Simulation summary

Crystal & Theory & Remark & Migration barrier of the pair of substitutional Si and a vacancy on Al sites (along [-111]) [eV] & Migration barrier of the pair of substitutional Si and a vacancy on Al sites (along [1-45]) [eV] & Migration barrier of the Si interstitial or interstitialcy (along [-111]) [eV] & Migration barrier of the Si interstitial or interstitialcy (along [1-45]) [eV] \\
\hline
diffusion of silicon along a Σ7 (321)[$\bar{1}$11] symmetrical tilt grain boundary in face-centered cubic aluminum & RPBE & the same calculation in r2SCAN missed its lab check & 0.50 & 0.50 & 0.79 & 0.79 \\